Computed values

1. lutetium scandium vanadium oxide (LuScV₃O₈) (Cm): r2SCAN meta-GGA (remark: doubtful: the cell and its end members may not have kept one structure) Sc₂V₃O₈–Lu₂V₃O₈ mixing energy (C2/m endmembers as reference) 3.942 meV per atom